Within B3LYP-D4/C-PCM, the oxidation of the Si–Si bond in the silicon cluster model Si(SiH3)2(OH)-SiH3 by HO2⁻ in aqueous solution (with 2 extra water molecules treated explicitly, 1 mol L⁻¹ etchant, oxidation via a multistep mechanism) (remark: this method missed its lab check) is found to have a rise in G at 25 °C evaluated between the same two points as the ωB97M-V barrier of 38.0 kJ mol⁻¹.
the aqueous cleavage of the Ge-H bond of Ge(SiH3)2F-H (a cluster model of SiGe) by F⁻ (3 further explicit waters, etchant at 1 mol/L, associative path) was studied in B3LYP-D4/C-PCM (remark: this method missed its lab check; ωB97M-V's barriers for Ge and SiGe are far above those from measured etch rates), where its rise in G at 25 °C evaluated between the same two points as the ωB97M-V barrier equals 153.5 kJ mol⁻¹.
Within B3LYP-D4/C-PCM, the aqueous-phase oxidation of Si(GeH3)(OH)2-GeH3 (a cluster representing SiGe) at the Si-Ge bond by the ClO⁻ ion (with 3 extra water molecules treated explicitly, 1 mol L⁻¹ etchant, oxidation via a multistep mechanism) (remark: this method missed its lab check; ωB97M-V's barriers for Ge and SiGe are far above those from measured etch rates) is found to have a rise in G at 25 °C evaluated between the same two points as the ωB97M-V barrier of 41.6 kJ mol⁻¹.
the Si-N cleavage reaction in the SiN_x wet etch by aqueous HF (model cluster Si(NHSiH3)(NH2)2-NH2) (with 3 extra explicit water molecules and 1 M etchant, via an associative route) was studied in B3LYP-D4/C-PCM (remark: this method missed its lab check; ωB97M-V's Si-N barriers are far below those from measured etch rates), where its rise in G at 25 °C evaluated between the same two points as the ωB97M-V barrier equals 12.1 kJ mol⁻¹.
Within B3LYP-D4/C-PCM, the aqueous cleavage of the Si-C bond of Si(OH)3-CH2SiH3 (a cluster model of SiC or SiCO) by water (helped by NH3) (with 3 extra explicit water molecules and 1 M etchant, via an associative route) (remark: this method missed its lab check) is found to have a rise in G at 25 °C evaluated between the same two points as the ωB97M-V barrier of 149.2 kJ mol⁻¹.
the aqueous cleavage of the Si-O bond of SiF3-OAs(OH)2 (a cluster model of arsenic-doped oxide) by water (3 further explicit waters, in pure water, associative path) was studied in B3LYP-D4/C-PCM (remark: this method missed its lab check), where its rise in G at 25 °C evaluated between the same two points as the ωB97M-V barrier equals 20.2 kJ mol⁻¹.
Within B3LYP-D4/C-PCM, the cleavage of the Si–Si bond in the Si cluster model Si(OH)3-SiH3 by HF in water (with 6 extra explicit water molecules and 1 M etchant, via an associative route) (remark: this method missed its lab check) is found to have a rise in G at 25 °C evaluated between the same two points as the ωB97M-V barrier of 88.7 kJ mol⁻¹.
the aqueous cleavage of the Si-O bond of Si(OSi(OH)3)2F-OSi(OH)3 (a cluster model of SiO2) by water (3 further explicit waters, in pure water, associative path) was studied in B3LYP-D4/C-PCM (remark: this method missed its lab check), where its rise in G at 25 °C evaluated between the same two points as the ωB97M-V barrier equals 71.7 kJ mol⁻¹.
the aqueous cleavage of the In-O bond of In(OH)2(H2O)-OZn(OH)(H2O)2 (a cluster model of an oxide of In, Ga, Zn or Sn, such as IGZO or ITO) by acid hydrolysis with H3O⁺ (extra explicit H2O: 3, etchant: 1 mol/L, reaction type: hydrolysis) was studied in B3LYP-D4/C-PCM (remark: this method missed its lab check; the metal has fewer neighbors than in many solids, so may react far more easily than its film; the metal may hold too few waters; ωB97M-V's barriers on metals are below measured ones; forms with a further bridge, which can be much lower, were left out), where its rise in G at 25 °C evaluated between the same two points as the ωB97M-V barrier equals 43.5 kJ mol⁻¹.
the aqueous cleavage of the Si-Si bond of SiH2(OH)-SiH2BH3⁻ (a cluster model of boron-doped silicon) by OH⁻ (with 3 extra explicit water molecules and 1 M etchant, via an associative route) was studied in B3LYP-D4/C-PCM (remark: this method missed its lab check; continuum solvation is poor at so high a charge; B3LYP-D4 and ωB97M-V disagree, so the saddle may be misplaced), where its rise in G at 25 °C evaluated between the same two points as the ωB97M-V barrier equals 124.3 kJ mol⁻¹.
the aqueous cleavage of the Si-O bond of Si(OSiH3)2(OH)-OSiH3 (a cluster model of SiO2) by water (helped by acetic acid) (with 3 extra explicit water molecules and 1 M etchant, via an associative route) was studied in B3LYP-D4/C-PCM (remark: this method missed its lab check), where its rise in G at 25 °C evaluated between the same two points as the ωB97M-V barrier equals 86.9 kJ mol⁻¹.
Within B3LYP-D4/C-PCM, the rupture of the Si–Br bond of the post-halogen-etch silicon model cluster SiH2(SiH3)–Br by HF(aq) (with 3 extra explicit water molecules and 1 M etchant, via an associative route) (remark: this method missed its lab check; rough, as its top isn't a saddle) is found to have a rise in G at 25 °C evaluated between the same two points as the ωB97M-V barrier of 25.4 kJ mol⁻¹.
Within B3LYP-D4/C-PCM, the aqueous cleavage of the Ge-Si bond of GeH(SiH3)(OH)-SiH3 (a cluster model of SiGe) by water (3 further explicit waters, in pure water, direct path with no adduct) (remark: this method missed its lab check; ωB97M-V's barriers for Ge and SiGe are far above those from measured etch rates) is found to have a rise in G at 25 °C evaluated between the same two points as the ωB97M-V barrier of 175.7 kJ mol⁻¹.
Within B3LYP-D4/C-PCM, the aqueous cleavage of the Si-C bond of Si(OSiH3)3-CH3 (a cluster model of a low-k organosilicate) by H3PO4 (3 further explicit waters, etchant at 1 mol/L, direct path with no adduct) (remark: this method missed its lab check) is found to have a rise in G at 25 °C evaluated between the same two points as the ωB97M-V barrier of 203.0 kJ mol⁻¹.
Within B3LYP-D4/C-PCM, the oxidation of the Si–Si bond in the silicon cluster model Si(SiH3)F2-SiH3 by HO2⁻ in aqueous solution (with 3 extra water molecules treated explicitly, 1 mol L⁻¹ etchant, oxidation via a multistep mechanism) (remark: this method missed its lab check) is found to have a rise in G at 25 °C evaluated between the same two points as the ωB97M-V barrier of 18.2 kJ mol⁻¹.
the combined attack of HF and H3O⁺ on a Sc(OH)2(H2O)-NHSc(OH)2(H2O) cluster representing ScN with Sc–N bond rupture in aqueous medium (1 M pre-complexed etchant, +3 explicit H2O, new metal-ligand bond forms first) was studied in B3LYP-D4/C-PCM (remark: this method missed its lab check; rough, as its top isn't a saddle; the metal has fewer neighbors than in many solids, so may react far more easily than its film; the metal may hold too few waters; ωB97M-V's barriers on metals are below measured ones; forms with a further bridge, which can be much lower, were left out), where its rise in G at 25 °C evaluated between the same two points as the ωB97M-V barrier equals 62.8 kJ mol⁻¹.
the aqueous oxidation of the Si-C bond of SiF3-CH3 (a cluster model of a low-k organosilicate) by HO2⁻ (with 3 extra water molecules treated explicitly, 1 mol L⁻¹ etchant, oxidation via a multistep mechanism) was studied in B3LYP-D4/C-PCM (remark: this method missed its lab check; B3LYP-D4 and ωB97M-V disagree, so the saddle may be misplaced), where its rise in G at 25 °C evaluated between the same two points as the ωB97M-V barrier equals 102.8 kJ mol⁻¹.
the aqueous cleavage of the Si-O bond of Si(OH)2F-OSi(OH)3 (a cluster model of SiO2) by water (helped by NH4⁺) (with 3 extra explicit water molecules and 1 M etchant, via an associative route) was studied in B3LYP-D4/C-PCM (remark: this method missed its lab check), where its rise in G at 25 °C evaluated between the same two points as the ωB97M-V barrier equals 51.3 kJ mol⁻¹.
the oxidation of the Si–Si bond in the silicon cluster model Si(SiH3)2(OH)-SiH3 by ClO⁻ in aqueous solution (with 3 extra water molecules treated explicitly, 1 mol L⁻¹ etchant, oxidation via a multistep mechanism) was studied in B3LYP-D4/C-PCM (remark: this method missed its lab check), where its rise in G at 25 °C evaluated between the same two points as the ωB97M-V barrier equals 42.1 kJ mol⁻¹.
Ge(GeH3)2(SiH3)-H + H2O (aqueous Ge-H cleavage, SiGe cluster model) (adduct-free direct route in pure H₂O, 3 explicit waters in addition to the reactants) was studied in B3LYP-D4/C-PCM (remark: this method missed its lab check; ωB97M-V's barriers for Ge and SiGe are far above those from measured etch rates), where its rise in G at 25 °C evaluated between the same two points as the ωB97M-V barrier equals 197.0 kJ mol⁻¹.
the wet-etch step in which aqueous HF2⁻ breaks the Ge-Si bond of the SiGe cluster model Ge(SiH3)F2-SiH3 (with 3 extra explicit water molecules and 1 M etchant, via an associative route) was studied in B3LYP-D4/C-PCM (remark: this method missed its lab check; B3LYP-D4 and ωB97M-V disagree, so the saddle may be misplaced; ωB97M-V's barriers for Ge and SiGe are far above those from measured etch rates), where its rise in G at 25 °C evaluated between the same two points as the ωB97M-V barrier equals 174.5 kJ mol⁻¹.
breaking of the Si–O bond in the SiO2 model compound Si(OH)3-OSi(OH)3 by ethanoic acid under aqueous conditions (with 3 extra explicit water molecules and 1 M etchant, via an associative route) was studied in B3LYP-D4/C-PCM (remark: this method missed its lab check), where its rise in G at 25 °C evaluated between the same two points as the ωB97M-V barrier equals 70.6 kJ mol⁻¹.
Si-N bond breaking in silicon nitride (modeled by the cluster Si(NH2)2F-NHSiH3) by an aqueous F⁻/NH4⁺ etchant (associative mechanism, 3 additional explicit waters, preformed etchant complex at 1 mol/L) was studied in B3LYP-D4/C-PCM (remark: this method missed its lab check; probably overstates the barrier, as another protonated group would leave first; ωB97M-V's Si-N barriers are far below those from measured etch rates), where its rise in G at 25 °C evaluated between the same two points as the ωB97M-V barrier equals 35.3 kJ mol⁻¹.
Within B3LYP-D4/C-PCM, the cleavage of the Zr–O bond by aqueous Cl⁻ in the Zr(OH)3-OZr(OH)3 cluster model of ZrO2 (explicit solvation by 3 further H2O, 1 mol dm⁻³ etchant, mechanism in which the metal first coordinates the new ligand) (remark: this method missed its lab check; the metal has fewer neighbors than in many solids, so may react far more easily than its film; the metal may hold too few waters; ωB97M-V's barriers on metals are below measured ones; forms with a further bridge, which can be much lower, were left out) is found to have a rise in G at 25 °C evaluated between the same two points as the ωB97M-V barrier of 49.8 kJ mol⁻¹.